Relaxed structures from a DFT study of interstitial B at the 30° Shockley partial in C (Fd-3m)

They can include metastable forms and reference structures, such as a clean host or a free molecule. Learned potentials proposed many of the starting structures, and made any amorphous part.

The defect in the perfect supercell (BC576, net moment 1 μB), relaxed in r2SCAN:
577
Lattice="13.0796 -12.3316 0 13.0796 12.3316 0 0 0 10.0687" pbc="T T T"
C 14.531 -10.28 0.002
C 14.527 -8.739 0.005
C 11.626 -8.218 0
C 15.976 -8.232 0.009
C 11.624 -6.678 0.002
C 15.97 -6.691 0.014
C 8.719 -6.164 0
C 13.075 -6.166 0.005
C 17.412 -6.187 0.022
C 8.719 -4.624 0.001
C 13.074 -4.625 0.005
C 17.383 -4.636 0.041
C 5.814 -4.111 0
C 10.172 -4.111 0.003
C 14.525 -4.112 0.008
C 5.814 -2.571 0.001
C 10.173 -2.57 0.003
C 14.53 -2.571 0.005
C 7.267 -2.057 0.003
C 11.626 -2.057 0.004
C 15.985 -2.057 0.004
C 2.906 -0.518 0
C 7.267 -0.518 0.004
C 11.627 -0.516 0.004
C 15.987 -0.515 0.001
C 4.359 -0.006 0.003
C 8.72 -0.004 0.005
C 13.08 -0.002 0.003
C 4.355 1.531 0.006
C 8.72 1.535 0.008
C 13.081 1.539 0.003
C 5.808 2.041 0.009
C 10.174 2.049 0.006
C 14.534 2.054 0.001
C 5.801 3.574 0.014
C 10.175 3.588 0.011
C 14.534 3.596 0
C 7.257 4.08 0.023
C 11.627 4.106 0.004
C 7.248 5.599 0.037
C 11.627 5.649 0.003
C 13.08 6.165 -0.001
C 10.155 8.206 0.002
C 18.806 -4.142 0.058
C 8.732 6.082 0.078
C 8.747 7.576 0.2
C 21.081 -2.585 1.245
C 22.527 -2.057 1.246
C 22.527 -0.511 1.248
C 19.622 0 1.246
C 12.353 -10.275 1.257
C 12.351 -8.734 1.26
C 16.706 -8.744 1.268
C 9.446 -8.217 1.256
C 13.801 -8.223 1.263
C 9.445 -6.677 1.258
C 13.798 -6.682 1.266
C 18.151 -6.696 1.278
C 6.54 -6.164 1.257
C 10.898 -6.165 1.261
C 15.247 -6.171 1.271
C 6.54 -4.624 1.258
C 10.897 -4.624 1.262
C 15.239 -4.627 1.276
C 19.59 -4.645 1.307
C 7.993 -4.111 1.26
C 12.349 -4.111 1.264
C 16.679 -4.117 1.283
C 21.067 -4.142 1.343
C 3.635 -2.571 1.257
C 7.994 -2.571 1.261
C 12.352 -2.57 1.263
C 16.707 -2.573 1.264
C 5.087 -2.058 1.259
C 9.447 -2.057 1.262
C 13.805 -2.056 1.263
C 18.168 -2.061 1.257
C 0.728 -0.515 1.255
C 5.087 -0.519 1.262
C 9.447 -0.517 1.264
C 13.806 -0.515 1.262
C 18.168 -0.517 1.254
C 2.18 -0.003 1.258
C 6.54 -0.007 1.264
C 10.901 -0.004 1.264
C 15.26 -0.001 1.26
C 23.981 0.002 1.251
C 2.178 1.537 1.261
C 6.538 1.531 1.268
C 10.902 1.536 1.265
C 15.26 1.54 1.259
C 19.62 1.544 1.25
C 23.98 1.545 1.254
C 3.63 2.048 1.264
C 7.993 2.041 1.271
C 12.354 2.052 1.262
C 16.713 2.055 1.256
C 21.073 2.061 1.252
C 7.992 3.574 1.278
C 12.355 3.593 1.262
C 16.713 3.597 1.256
C 21.072 3.601 1.255
C 5.078 4.096 1.273
C 9.455 4.076 1.287
C 13.808 4.109 1.259
C 18.166 4.113 1.255
C 9.459 5.594 1.3
C 13.808 5.65 1.258
C 18.166 5.653 1.256
C 6.525 6.143 1.288
C 10.904 6.152 1.267
C 15.261 6.165 1.257
C 10.907 7.704 1.257
C 15.262 7.706 1.255
C 12.357 8.218 1.256
C 16.715 8.22 1.256
C 12.354 9.762 1.25
C 13.808 10.276 1.253
C 13.08 -10.79 2.515
C 14.532 -10.278 2.519
C 10.172 -8.732 2.515
C 14.529 -8.738 2.522
C 11.624 -8.22 2.518
C 15.981 -8.226 2.526
C 7.266 -6.677 2.515
C 11.623 -6.679 2.52
C 15.977 -6.685 2.529
C 8.719 -6.164 2.517
C 13.074 -6.167 2.523
C 17.429 -6.174 2.534
C 8.719 -4.624 2.518
C 13.072 -4.625 2.525
C 17.423 -4.631 2.537
C 5.814 -4.111 2.516
C 10.171 -4.111 2.52
C 14.521 -4.112 2.528
C 18.877 -4.12 2.544
C 5.814 -2.571 2.518
C 10.173 -2.57 2.521
C 14.529 -2.57 2.523
C 18.891 -2.574 2.518
C 23.256 -2.569 2.506
C 2.909 -2.057 2.515
C 7.267 -2.058 2.52
C 11.626 -2.057 2.522
C 15.984 -2.056 2.522
C 20.346 -2.057 2.501
C 2.908 -0.516 2.517
C 7.267 -0.519 2.522
C 11.627 -0.516 2.522
C 15.986 -0.515 2.518
C 20.347 -0.512 2.503
C 24.708 -0.512 2.509
C 0.002 0 2.513
C 4.36 -0.004 2.52
C 8.721 -0.006 2.524
C 13.08 -0.002 2.521
C 17.44 -0.001 2.514
C 21.8 0.004 2.505
C 4.359 1.536 2.523
C 8.721 1.531 2.528
C 13.081 1.539 2.521
C 17.44 1.542 2.514
C 21.799 1.546 2.509
C 5.811 2.047 2.526
C 10.177 2.042 2.53
C 14.534 2.054 2.518
C 18.893 2.059 2.51
C 23.253 2.059 2.512
C 5.809 3.587 2.53
C 10.179 3.575 2.534
C 14.534 3.595 2.517
C 18.892 3.6 2.512
C 7.264 4.096 2.534
C 11.63 4.102 2.524
C 15.987 4.11 2.515
C 20.345 4.114 2.513
C 7.262 5.636 2.54
C 11.632 5.645 2.522
C 15.988 5.651 2.515
C 8.721 6.145 2.544
C 13.084 6.163 2.518
C 17.44 6.167 2.514
C 13.087 7.706 2.512
C 17.442 7.707 2.515
C 10.177 8.219 2.516
C 14.538 8.22 2.513
C 14.537 9.762 2.512
C 11.63 10.277 2.507
C 8.717 7.698 2.559
C 12.354 -10.274 3.773
C 12.352 -8.734 3.776
C 16.71 -8.739 3.784
C 9.445 -8.217 3.773
C 13.804 -8.222 3.779
C 9.445 -6.677 3.775
C 13.802 -6.681 3.782
C 18.161 -6.685 3.79
C 6.54 -6.164 3.774
C 10.897 -6.165 3.778
C 15.254 -6.168 3.785
C 6.54 -4.624 3.775
C 10.897 -4.624 3.779
C 15.252 -4.626 3.787
C 19.616 -4.629 3.794
C 7.993 -4.111 3.777
C 12.348 -4.111 3.782
C 16.705 -4.113 3.789
C 21.076 -4.113 3.777
C 3.637 -2.57 3.774
C 7.994 -2.571 3.779
C 12.352 -2.57 3.781
C 16.711 -2.57 3.78
C 21.075 -2.564 3.758
C 5.089 -2.057 3.776
C 9.447 -2.057 3.78
C 13.805 -2.056 3.781
C 18.166 -2.055 3.776
C 22.531 -2.05 3.76
C 0.73 -0.513 3.771
C 5.088 -0.517 3.778
C 9.447 -0.518 3.782
C 13.806 -0.515 3.779
C 18.166 -0.512 3.772
C 22.529 -0.507 3.763
C 2.182 -0.001 3.775
C 6.541 -0.004 3.781
C 10.901 -0.005 3.783
C 15.26 -0.001 3.777
C 19.619 0.008 3.762
C 23.982 0.004 3.766
C 2.18 1.54 3.777
C 6.54 1.536 3.784
C 10.902 1.534 3.785
C 15.26 1.541 3.776
C 19.618 1.548 3.765
C 23.98 1.546 3.77
C 7.994 2.048 3.786
C 3.633 2.052 3.781
C 12.355 2.051 3.781
C 16.713 2.056 3.773
C 21.073 2.062 3.767
C 7.994 3.588 3.79
C 12.356 3.592 3.78
C 16.713 3.597 3.773
C 21.072 3.602 3.77
C 5.083 4.105 3.787
C 9.449 4.099 3.789
C 13.809 4.108 3.777
C 18.165 4.114 3.771
C 9.45 5.64 3.791
C 13.811 5.649 3.775
C 18.166 5.654 3.772
C 6.536 6.159 3.794
C 10.905 6.162 3.778
C 15.264 6.165 3.773
C 10.912 7.708 3.766
C 15.268 7.707 3.771
C 12.365 8.221 3.767
C 16.718 8.22 3.772
C 12.361 9.764 3.765
C 13.812 10.277 3.769
C 13.082 -10.787 5.031
C 14.534 -10.276 5.035
C 10.173 -8.73 5.031
C 14.531 -8.735 5.038
C 11.625 -8.218 5.034
C 15.984 -8.223 5.041
C 7.266 -6.676 5.032
C 11.624 -6.678 5.036
C 15.982 -6.682 5.043
C 8.719 -6.163 5.034
C 13.076 -6.166 5.039
C 17.436 -6.169 5.047
C 8.719 -4.623 5.036
C 13.076 -4.625 5.04
C 17.437 -4.626 5.048
C 5.814 -4.111 5.034
C 10.171 -4.11 5.038
C 14.528 -4.112 5.042
C 5.814 -2.57 5.035
C 10.173 -2.57 5.039
C 14.532 -2.57 5.04
C 18.896 -2.566 5.034
C 23.265 -2.56 5.014
C 2.912 -2.055 5.031
C 7.267 -2.057 5.037
C 11.626 -2.057 5.039
C 15.986 -2.056 5.039
C 20.349 -2.036 5.007
C 2.91 -0.514 5.033
C 7.267 -0.517 5.039
C 11.627 -0.517 5.04
C 15.986 -0.514 5.035
C 20.345 -0.496 5.014
C 24.713 -0.507 5.024
C 0.005 0.004 5.028
C 4.362 -0.002 5.036
C 8.721 -0.003 5.041
C 13.081 -0.002 5.039
C 17.439 0.002 5.031
C 21.802 0.013 5.019
C 4.36 1.539 5.039
C 8.721 1.538 5.044
C 13.081 1.539 5.038
C 17.439 1.545 5.03
C 21.801 1.552 5.024
C 5.813 2.051 5.042
C 10.174 2.051 5.044
C 14.534 2.054 5.036
C 18.89 2.067 5.024
C 23.254 2.062 5.027
C 5.812 3.592 5.045
C 10.175 3.593 5.045
C 14.535 3.595 5.035
C 18.891 3.604 5.027
C 7.266 4.106 5.047
C 11.629 4.107 5.039
C 15.987 4.11 5.033
C 20.345 4.117 5.029
C 7.266 5.648 5.049
C 11.632 5.649 5.035
C 15.988 5.652 5.033
C 8.721 6.165 5.04
C 13.087 6.165 5.032
C 17.441 6.167 5.032
C 8.727 7.713 4.995
C 13.101 7.708 5.022
C 17.442 7.707 5.032
C 10.191 8.227 5.012
C 14.546 8.221 5.026
C 14.542 9.764 5.027
C 11.638 10.283 5.02
C 18.893 -4.111 5.051
C 21.095 -4.094 6.206
C 21.079 -2.533 6.242
C 12.356 -10.271 6.289
C 12.353 -8.731 6.292
C 16.71 -8.738 6.299
C 9.447 -8.215 6.289
C 13.805 -8.22 6.295
C 9.446 -6.676 6.292
C 13.803 -6.68 6.297
C 18.162 -6.683 6.305
C 6.54 -6.164 6.291
C 10.898 -6.164 6.294
C 15.254 -6.168 6.3
C 6.54 -4.624 6.293
C 10.898 -4.624 6.296
C 15.254 -4.626 6.3
C 19.634 -4.626 6.308
C 7.993 -4.11 6.294
C 12.35 -4.111 6.297
C 16.706 -4.114 6.302
C 3.636 -2.57 6.292
C 7.993 -2.57 6.296
C 12.352 -2.57 6.297
C 16.714 -2.57 6.298
C 5.088 -2.057 6.294
C 9.447 -2.057 6.297
C 13.806 -2.056 6.297
C 18.171 -2.056 6.295
C 22.542 -2.033 6.265
C 0.734 -0.51 6.287
C 5.088 -0.516 6.295
C 9.447 -0.516 6.299
C 13.807 -0.515 6.296
C 18.167 -0.507 6.288
C 22.535 -0.494 6.275
C 2.184 0.001 6.291
C 6.541 -0.003 6.297
C 10.9 -0.002 6.299
C 15.26 -0.001 6.295
C 19.614 0.034 6.269
C 23.988 0.013 6.281
C 2.182 1.541 6.294
C 6.54 1.538 6.3
C 10.9 1.539 6.3
C 15.26 1.541 6.294
C 19.615 1.562 6.277
C 23.984 1.552 6.285
C 3.633 2.053 6.297
C 7.994 2.053 6.302
C 12.354 2.054 6.297
C 16.713 2.056 6.291
C 21.073 2.07 6.282
C 7.992 3.596 6.306
C 12.354 3.595 6.297
C 16.713 3.598 6.291
C 21.073 3.605 6.287
C 5.084 4.106 6.303
C 9.447 4.113 6.304
C 13.808 4.109 6.294
C 18.166 4.114 6.289
C 9.447 5.66 6.305
C 13.809 5.651 6.292
C 18.166 5.654 6.291
C 6.539 6.165 6.308
C 10.911 6.169 6.291
C 15.262 6.165 6.292
C 10.954 7.715 6.258
C 15.265 7.707 6.29
C 12.385 8.225 6.27
C 16.716 8.221 6.291
C 12.373 9.771 6.277
C 13.818 10.28 6.284
C 8.828 7.776 7.382
C 13.084 -10.784 7.548
C 10.175 -8.726 7.548
C 7.266 -6.677 7.55
C 23.297 -2.532 7.517
C 2.909 -2.056 7.55
C 20.342 -1.96 7.489
C 20.337 -0.457 7.51
C 24.722 -0.496 7.54
C 0.009 0.008 7.545
C 17.44 0.001 7.549
C 21.809 0.033 7.531
C 17.44 1.544 7.549
C 21.804 1.561 7.539
C 18.892 2.063 7.545
C 23.258 2.07 7.544
C 18.892 3.602 7.548
C 20.346 4.115 7.548
C 13.087 7.708 7.545
C 10.255 8.239 7.482
C 14.538 8.221 7.549
C 14.537 9.763 7.547
C 11.651 10.296 7.531
C 14.534 -10.276 7.552
C 14.53 -8.736 7.554
C 11.627 -8.216 7.551
C 15.98 -8.227 7.557
C 11.625 -6.677 7.553
C 15.978 -6.685 7.558
C 8.719 -6.163 7.551
C 13.077 -6.165 7.555
C 17.428 -6.179 7.562
C 8.719 -4.624 7.553
C 13.076 -4.624 7.556
C 17.43 -4.628 7.558
C 5.814 -4.111 7.551
C 10.172 -4.11 7.554
C 14.528 -4.112 7.558
C 18.893 -4.125 7.58
C 5.814 -2.57 7.553
C 10.173 -2.57 7.555
C 14.532 -2.57 7.556
C 18.907 -2.563 7.559
C 7.267 -2.057 7.554
C 11.626 -2.056 7.556
C 15.986 -2.057 7.555
C 2.908 -0.516 7.551
C 7.267 -0.517 7.556
C 11.627 -0.516 7.556
C 15.987 -0.514 7.553
C 4.361 -0.003 7.553
C 8.72 -0.003 7.557
C 13.08 -0.001 7.555
C 4.358 1.536 7.556
C 8.72 1.538 7.559
C 13.081 1.54 7.555
C 5.812 2.05 7.558
C 10.173 2.054 7.559
C 14.534 2.054 7.553
C 5.807 3.589 7.562
C 10.172 3.597 7.561
C 14.534 3.596 7.552
C 7.265 4.11 7.566
C 11.627 4.11 7.556
C 15.987 4.111 7.551
C 7.252 5.657 7.572
C 11.628 5.652 7.553
C 15.987 5.652 7.55
C 8.717 6.198 7.568
C 13.082 6.166 7.551
C 17.44 6.167 7.55
C 17.441 7.707 7.55
C 21.344 -3.712 8.344
C 21.139 -2.379 8.693
C 12.359 -10.265 8.808
C 16.698 -8.756 8.818
C 12.355 -8.729 8.81
C 9.447 -8.216 8.808
C 13.805 -8.22 8.813
C 9.446 -6.677 8.81
C 13.803 -6.68 8.815
C 18.124 -6.736 8.828
C 6.54 -6.164 8.809
C 10.898 -6.164 8.812
C 15.252 -6.169 8.818
C 6.54 -4.624 8.81
C 10.898 -4.624 8.813
C 15.251 -4.627 8.817
C 7.993 -4.11 8.811
C 12.35 -4.111 8.814
C 16.7 -4.115 8.823
C 3.635 -2.57 8.809
C 7.993 -2.57 8.812
C 12.352 -2.57 8.814
C 16.711 -2.572 8.814
C 5.088 -2.057 8.811
C 9.447 -2.057 8.814
C 13.806 -2.056 8.814
C 18.168 -2.058 8.81
C 22.582 -1.96 8.778
C 0.729 -0.514 8.806
C 5.087 -0.517 8.813
C 9.447 -0.516 8.815
C 13.807 -0.515 8.813
C 18.168 -0.512 8.807
C 22.564 -0.456 8.793
C 2.18 -0.004 8.81
C 6.54 -0.004 8.814
C 10.9 -0.002 8.815
C 15.26 -0.001 8.812
C 19.619 0.012 8.796
C 24.001 0.034 8.8
C 2.177 1.535 8.812
C 6.538 1.535 8.817
C 10.9 1.538 8.816
C 15.26 1.541 8.811
C 19.619 1.55 8.804
C 23.992 1.562 8.804
C 3.625 2.043 8.815
C 7.992 2.05 8.818
C 12.354 2.053 8.814
C 16.713 2.056 8.809
C 21.074 2.064 8.803
C 7.99 3.59 8.823
C 12.354 3.595 8.813
C 16.713 3.597 8.809
C 21.073 3.602 8.806
C 5.061 4.077 8.823
C 9.444 4.109 8.82
C 13.807 4.11 8.811
C 18.166 4.113 8.807
C 9.445 5.656 8.833
C 13.808 5.651 8.81
C 18.166 5.653 8.808
C 6.467 6.084 8.845
C 10.899 6.166 8.813
C 15.261 6.165 8.809
C 10.893 7.706 8.796
C 15.262 7.707 8.808
C 12.352 8.222 8.805
C 16.715 8.221 8.809
C 12.356 9.766 8.801
C 13.809 10.277 8.806
C 19.42 -4.751 8.899
B 20.8 -4.5 9.272
C 20.362 -2.066 10.036
C 13.08 -10.789 10.067
C 10.173 -8.73 10.067
C 7.266 -6.677 10.067
C 18.89 -2.587 10.061
C 23.242 -2.563 10.052
C 2.908 -2.058 10.067
C 20.351 -0.513 10.054
C 24.71 -0.507 10.061
C 0.002 0.001 10.065
C 17.441 -0.001 10.066
C 21.809 0.013 10.057
C 17.44 1.542 10.066
C 21.801 1.551 10.063
C 18.893 2.06 10.063
C 23.256 2.064 10.064
C 18.892 3.6 10.065
C 15.987 4.11 10.067
C 20.346 4.114 10.065
C 15.987 5.652 10.067
C 17.44 6.166 10.067
C 13.08 7.707 10.064
C 17.441 7.707 10.067
C 14.534 8.22 10.065
C 14.535 9.761 10.065
C 11.625 10.276 10.058
